Hg2CdBe3Te6 in Fdd2; r2SCAN+rVV10; theoretical smallest direct gap 1.65 eV
AgTh2Nb3O12 in C2/c; HSE06; theoretical band gap in the presence of spin-orbit coupling 4.25 eV
Pb3Ir3O11 in Pn-3, spin polarization neglected; r2SCAN; enthalpy of formation -0.99 eV atom⁻¹
CaSc3O5 in Cmcm, (130) slab; r2SCAN; work function φ 2.31 eV
RbSrBiF6 in Cm; r2SCAN+U; magnetic moment 0.00 μB per atom
Mg8GaTe6Se3 in P1; HSEsol; magnetic moment 0.00 μB per atom
inverse Heusler Fe2CoGe, (110) slab; r2SCAN; surface energy 1.85 J/m²
Ta8Si9As7 in P4mm; r2SCAN; weighted surface energy γ̄ (Wulff shape) 1.56 J/m²; largest {hkl} Wulff area fraction 35 %; particle flatness (Wulff model) 1.66; elongation of the Wulff shape 1; equilibrium morphology sphericity 0.89; energy of formation for a particle 5 nanometres in size -0.320 eV atom⁻¹